DFT results

According to GGA-PBEsol, wurtzite Al0.83Sc0.17N with 12.5% In on the cation sublattice (cell and ions relaxed to zero stress, single Al34Sc8In6N48 SQS cell) (remark: the same calculation in r2SCAN+rVV10 missed its lab check) has an ε_∞,⊥ of 5.30 and an extraordinary component of the high-frequency dielectric tensor, E ∥ c of 5.57.
According to LAK on r²SCAN geometries, an O atom (bonded to 3 In and 1 Ga; 2.65 Å from the defect) at an O vacancy holding one H (charge -1; as H on metal; the missing O was bonded to 1 In, 1 Ga and 1 Zn; nearest metals Zn at 1.6 Å, In at 2.0 Å, Ga at 2.5 Å, Zn at 3.1 Å and Zn at 3.5 Å) in InGaZnO4 (amorphous, quench rate = 270 K/ps) (remark: such values missed their lab check; a learned potential made the glass; it may ionize in a larger cell; metals trap two of the electrons, and in HSE06 such forms are almost never as stable as charge +1; includes a lasting rearrangement of the glass) has an oxygen-17 quadrupolar coupling C_Q of -2.83 MHz.
At the r²SCAN ΔSCF on r²SCAN+rVV10 geometries level, an N atom (bonded to 2 C and Ta; N-C 1.45 to 1.47 Å, N-Ta 2.06 Å) of intact adsorbed Ta(NMe2)5 on pristine Ir(111) (adsorbate coverage of 0.98 per nm²) (remark: not checked against measurements; partly dissociated, with a bond stretched by over 18%) shows a core-level N 1s binding-energy shift (relative to N bonded to 2 C and Ta in gaseous Ta(NMe2)5, 1.44, 1.45 and 2.03 Å from its heavy neighbours, after adding the adsorbate-free surface's work function) of 0.54 eV, an initial-state part of the N 1s shift (relative to N bonded to 2 C and Ta in gaseous Ta(NMe2)5, 1.44, 1.45 and 2.03 Å from its heavy neighbours, after adding the adsorbate-free surface's work function) of 2.55 eV and a final-state (screening) part of the N 1s shift (relative to N bonded to 2 C and Ta in gaseous Ta(NMe2)5, 1.44, 1.45 and 2.03 Å from its heavy neighbours, after adding the adsorbate-free surface's work function) of -2.01 eV.
According to transition-state theory on optB88-vdW//r²SCAN+rVV10, the reaction toluidine → C7H8N* + H* (by N-H scission; toluidine = p-toluidine) on bare Ru(0001) (1.01 nm² cell, gas at 10 Pa) (remark: r2SCAN+rVV10 missed its lab check on sticking probabilities; assumes that the H is carried off; with estimated vibrations) has a log10(r_net / s⁻¹) per site at 150 °C, competing reactions neglected of 3.9, a log10(r_net / s⁻¹) per site at 250 °C, competing reactions neglected of 4.3, a log10(r_net / s⁻¹) per site at 350 °C, competing reactions neglected of 4.3 and a log10(r_net / s⁻¹) per site at 450 °C, competing reactions neglected of 4.3.
According to HSE06 ΔSCF on r²SCAN+rVV10 geometries, a C atom (in C3H8N; bonded to 3 H and N) of reacted Zr(NEtMe)4 (split into C9H24N3Zr (on O and Si) and C3H8N (on Si)) on dried amorphous SiO2 substrate with exposed, strained silicon sites and 1.4 × 10¹⁴ free OH groups per cm² (adsorbate coverage of 0.69 per nm²) (remark: not checked against measurements; one small patch, and a learned potential made the glass; the surface is metastable, as it has a lower form; other products may be lower) has a ΔE_B(C 1s) relative to C bound to 3 H and N in TEMAZr vapor of -0.51 eV.
According to r²SCAN+rVV10, the band of the O-H stretch of hydrogen-bonded OH bonded to two Hf (the higher in wavenumber of 2 such; one mode per cell) at the reacting site after the step O-H* + WF6 → O-WF5* + HF on hydroxylated monoclinic HfO2(-111), with 2.3 terminal OH and 2.3 bridging OH per nm² (1.3 nm² cell) (remark: the product may have lower forms) has a bond length averaged over the stretching bonds of 0.973 Å, a bond-projected interatomic force constant in Cartesian coordinates of 43.8 eV/Å² and a H···O hydrogen-bond length of 1.91 Å.
According to r²SCAN ΔSCF on r²SCAN+rVV10 geometries, a surface Ru atom (bonded to H, 6 Al and 4 Ru, and to 2 C and Pt of the adsorbate; 0.5 Å above the adsorbate-free surface's top heavy atom) beside intact adsorbed Pt(MeCp)Me3 on RuAl(110) (clean surface) (adsorbate coverage of 1.00 per nm²) (remark: its lab check passed, but had no case like this; partly dissociated, with a bond stretched by over 18%; its calibration, in a metal, may not carry over; at best metastable, as a reacted form is lower) has a Ru 3d5/2 core-level binding energy (CLBE, Fermi-level reference, aligned to one measured peak) of 279.38 eV.
According to ωB97M-V/SMD//B3LYP-D4 with no outer waters, the aqueous conversion of [CrF3(OH)2(H2O)]²⁻ (octahedral, quartet) to [CrF3(OH)2]²⁻ (square pyramidal, quartet) (balanced with H2O(l)) (remark: not checked against measurements) has a ΔG°(25 °C) of 19.0 kJ mol⁻¹.
According to r²SCAN, a free-standing 0.71 nm thick (111) film of Al3Sc [Pm-3m] (3 atomic layers, with 3.5 N atoms/nm² adsorbed in an ordered layer on the top face, 300 K, current along [10-1], by projection on atomic spheres) has a ballistic conductance projected onto the N adsorbate, normalized to the total of 3.9 %, a fraction of the ballistic conductance carried by layer 1 from the top (Al/Sc) of 25.6 %, a fraction of the ballistic conductance carried by layer 2 from the top (Al/Sc) of 35.6 % and a fraction of the ballistic conductance carried by layer 3 from the top (Al/Sc) of 34.9 %.
According to r²SCAN+rVV10, the reaction SnH4(g) → SnH3* + H* (dissociative adsorption) at two neighbouring top atoms (bare Si and bare Si) on otherwise H-covered Si(111) (1.15 nm² cell) (remark: not checked against measurements) has a reaction energy relative to the separated reactants of -2.81 eV.
At the B2GP-PLYP-D3(BJ)//ωB97X-D3(BJ) level, the gas-phase dissociative ionization e⁻ + IrMe → Ir + CH3⁺ + 2 e⁻ (remark: not checked against measurements) shows a thermochemical threshold E_th(0 K) of 12.63 eV.
At the r²SCAN level, an O atom (bonded to 2 In and 1 Zn; to 3 In and 1 Zn without the defect; 1.79 Å from the defect) at an O vacancy (charge +2; the missing O was bonded to 3 In; nearest metals In at 2.1 Å, In at 2.2 Å, In at 2.6 Å, In at 2.7 Å and Zn at 3.6 Å) in amorphous oxide with a metal composition of In:Ga:Zn = 3:1:2 (remark: such values missed their lab check; a learned potential made the glass) shows an oxygen-17 quadrupolar coupling C_Q of 5.52 MHz and an electric-field-gradient (EFG) asymmetry η of 0.08.
At the r²SCAN ΔSCF level, a Zn atom (neighbours O at 1.93, 1.93 and 2.06 Å; H at 1.71 Å; nearest metal Zn at 2.97 Å; 1.71 Å from the defect) at interstitial H (charge -1; as H on metal; nearest metals Zn at 1.7 Å, In at 1.9 Å, Zn at 3.2 Å, Ga at 3.3 Å and Ga at 3.3 Å) in amorphous oxide with a metal composition of In:Ga:Zn = 1:1:2 (remark: not checked against measurements; a learned potential made the glass; usually not the lowest form at this charge; without the cell's charged background, about 0.2 eV higher per unit of positive charge) shows a ΔBE(Zn 2p) relative to the Zn mean in the defect-free film of -0.07 eV.
At the RPBE//r²SCAN+rVV10 level, the reaction Mo(hfac)2* + Hhfac(g) → Mo(hfac)3* + 0.5 H2(g) at the added Mo atom (originally bonded to 4 Mo) on Mo(110) with a single adatom (lateral cell area of 1.75 nm²) (remark: not checked against measurements; a state may be metastable; crowded by its periodic images) shows a ΔE_rxn for the ligand-uptake step of -0.02 eV.
According to RPBE + harmonic transition-state theory on rescaled rev-vdW-DF2 geometries and vibrations, outward diffusion of O at the Si-terminated C54-TiSi2(111) surface (axes a < b < c, the most weakly bound atom of an adsorbed layer of 10.3 O atoms/nm² (7 per cell), with the others left on the surface, from its most stable site 2.15 to 4.3 Å deep to that up to 2.15 Å deep) (remark: not checked against measurements; the clean surface is partly reconstructed; rough, as the saddle is mainly a motion of other atoms) has a log10 of the rate coefficient in 1/s at 200 °C of 11.3, a log10 of the rate coefficient in 1/s at 300 °C of 11.6 and a log10 of the rate coefficient in 1/s at 400 °C of 11.8.
According to RPBE, MoSi2 (C11b) (211) twin boundary with B on Si sites (one segregated atom for every 0.85 nm² of boundary) (remark: not checked against measurements) has an E_seg at the most stable segregation site, relative to a substitutional site in bulk MoSi2 (negative if bound) of -1.01 eV.
At the HSE06-D3(BJ)//r²SCAN+rVV10 level, the reaction MeSO3H → CH3SO3* + H* (MeSO3H = methanesulfonic acid) on amorphous Si3N4 surface with 4.3 NH2 nm⁻² and 4.3 NH nm⁻² (lateral cell area: 1.16 nm²) (remark: not checked against measurements; its edge-sharing tetrahedra may be unusually reactive; one patch of a glass that a learned potential made; the slab has a lower form) shows an energy of the adsorbed products relative to the separated reactants of -1.98 eV.
According to ωB97M-V/C-PCM//B3LYP-D4 with no outer waters, the binding of F⁻ to [LaF(H2O)8]²⁺ in water to give [LaF2(H2O)6]⁺ and 2 H2O (remark: the same calculation in ωB97M-V/SMD missed its lab check) has a log₁₀ K_bind (25 °C) of 17.6.
According to rev-vdW-DF2, N adlayer on the Al-terminated NiAl(100) surface (simulation cell of 1.0 nm² in the surface plane) (remark: not checked against measurements) has a ΔE_f per adsorbate at 1.0 nm^-2 vs. N2(g), mean of -1.51 eV and a ΔE_f per adsorbate at 4.0 nm^-2 vs. N2(g), mean of -1.57 eV.
At the rev-vdW-DF2//r²SCAN+rVV10 level, the reaction O-H* + Ru(tmm)(CO)3 → O-Ru(CO)3(tmm·H)* (Ru(tmm)(CO)3 = tricarbonyl(trimethylenemethane)ruthenium) at a full inhibitor layer of acetylacetone (enol) (bound by Hacac + OH* → C5H7O2* + H2O; 3.6 per nm²), less one molecule per cell, on OH-terminated amorphous Al2O3 (7.2 OH nm⁻²) (lateral cell area: 1.11 nm²) (remark: not checked against measurements; one patch of a glass that a learned potential made; the slab has a lower form) shows an energy of the adsorbed products relative to the separated reactants of 0.53 eV.
At the HSE06//r²SCAN+rVV10 level, hydroxyl-terminated cubic bixbyite In2O3(111) carrying 3.4 bridging OH groups per nm², after 0.6 OH groups per nm² were each replaced by one Cl (lateral cell area of 1.78 nm²) shows a valence band edge of the top half of the slab, referenced to the vacuum level of -6.80 eV and an E_LUMO − E_vac for the upper half of the slab of -4.04 eV.
At the rev-vdW-DF2 level, Al(CH3CH(CH2)CH3)2(EtCp) adsorbed on Al/Co-terminated CoAl(110) (remark: this method missed its lab check; the program warned about an electronic state) shows an E_ad (negative = bound) of -3.07 eV and a formation energy referenced to solid Al and gas-phase CH4 and H2 of 8.97 eV.
At the PBEsol on HSE06 geometries level, a Fe substitutional on Ga next to interstitial H (Fe_{Ga}–H_{i}) in β-Ga2O3 [C2/m] (charge +1, spin 5/2, on the Ga site with 6 O at a mean 2.00 Å, about Cs symmetry, nucleus: O with 3 Ga at 1.86 to 2.08 Å and 1 Fe at 2.13 Å, 2.13 Å from the atom with the most spin, mean of 2 alike) shows a ¹⁷O isotropic hyperfine coupling constant of -9.89 MHz, an anisotropic part b of the ¹⁷O hyperfine interaction (A∥ = a_iso + 2b) of -2.59 MHz, an eQV_zz/h at the ¹⁷O nucleus of -2.59 MHz and an atomic spin population (Voronoi partitioning) of 0.086 electrons.
According to r²SCAN+rVV10, Hf0.5Zr0.5O2 in the tetragonal P42/nmc structure with Zn replacing 6.25% of the cations, charge-balanced by vacancies on 3.12% of the O sites (cell and ions relaxed to zero stress, single Hf15Zr15Zn2O62 SQS cell) has a mean net Bader charge of Zn of 1.38 e, a mean net Bader charge of Hf of 2.73 e, a mean net Bader charge of Zr of 2.69 e and a mean net Bader charge of O of -1.36 e.